Simulation summary

With DFT (PBEsol), we obtain for Hf2Ti3CN4 [I4mm] an electronic DOS in a window of about ±0.4 eV centered on the Fermi energy of 0.359 states/eV per atom.
Calculations on P substituting for B (7-fold site) in NiB4 [R-3m] (1 in 52) with r2SCAN+SOC yield an electronic DOS in a window of about ±0.4 eV centered on the Fermi energy of 0.165 states/eV per atom.
With r2SCAN-L, we obtain for monoclinic Nb3B4 [C2/m, No. 12] an electronic DOS in a window of about ±0.4 eV centered on the Fermi energy of 0.306 states/eV per atom.
With TM, we obtain for Rh substituting for Co (12-fold site) in CrCo5As [P4/mmm] (1 in 20) (remark: doubtful) an electronic DOS in a window of about ±0.4 eV centered on the Fermi energy of 1.017 states/eV per atom, a spin polarization around the Fermi energy of -55.00 %, a total spin magnetic moment of the cell of 6.799 Bohr magnetons and a maximum atom-resolved spin moment of 1.589 Bohr magnetons.
Calculations on a neutral Au interstitial in Ba2Au6Ge3 [P31m] (33-atom cell) with TM yield an electronic DOS in a window of about ±0.4 eV centered on the Fermi energy of 0.389 states/eV per atom.
Calculations on the Fe_Co (q = 0) defect (next to 4 Fe, 5 Ni and 3 Pt) in monoclinic Fe3Co2Pt3Ni4 [Pm, No. 6] (24-atom host supercell) with hybrid DFT (HSE06) yield an electronic DOS in a window of about ±0.4 eV centered on the Fermi energy of 0.240 states/eV per atom, a spin polarization around the Fermi energy of -21.67 %, a total spin magnetic moment of the cell of 37.62 Bohr magnetons and a maximum atom-resolved spin moment of 3.525 Bohr magnetons.
Calculations on the In_Al defect in rhombohedral Ta2NiAl3 [R-3m, No. 166] (1 out of 12) with DFT (r2SCAN) yield an electronic DOS in a window of about ±0.4 eV centered on the Fermi energy of 0.513 states/eV per atom.
With DFT (r2SCAN), we obtain for the Mn_Pt defect in fct CoPt (x_Mn = 25%) an electronic DOS in a window of about ±0.4 eV centered on the Fermi energy of 0.581 states/eV per atom, a spin polarization around the Fermi energy of -52.90 %, a total spin magnetic moment of the cell of 13.3 Bohr magnetons and a maximum atom-resolved spin moment of 3.930 Bohr magnetons.
Calculations on the Pb_Ag defect in tetragonal Pt3Ag [I4/mmm, No. 139] (x_Pb = 20%) with DFT-LDA yield an electronic DOS in a window of about ±0.4 eV centered on the Fermi energy of 1.099 states/eV per atom.
Calculations on tetragonal rutile vanadium(IV) oxide with hybrid DFT (HSE06) (remark: doubtful: the cells may be in different spin or electronic states, so their differences needn't come from the stated change) yield an electronic DOS in a window of about ±0.4 eV centered on the Fermi energy of 0.028 states/eV per atom.
Calculations on Ge substituting for In (site 1 of 3) in Pt3In2 [P63/mmc] (1 in 16) with DFT (PBEsol) yield an electronic DOS in a window of about ±0.4 eV centered on the Fermi energy of 0.224 states/eV per atom.
Calculations on the Ge_Pt defect in Cu3Au-type TiPt3 (1 out of 24) with DFT (r2SCAN) yield an electronic DOS in a window of about ±0.4 eV centered on the Fermi energy of 0.876 states/eV per atom.